{"compound": "Cl5 Li1 Pu1", "space_group": "C2/c, no. 15", "method": "r2SCAN+U", "electric field gradient V_zz at Li [×10²¹ V/m²]": -0.015, "electric field gradient asymmetry η at the lithium nucleus": 0.75, "absolute value of eQV_zz/h at the lithium nucleus [MHz]": 0.014, "maximum lithium nuclear quadrupole resonance (NQR) frequency [MHz]": 0.008}
{"compound": "K1 Li2 Na1 O8 S2", "space_group": "P2₁2₁2₁, no. 19", "method": "r²SCAN", "cell volume per atom [Å^3/atom]": 13}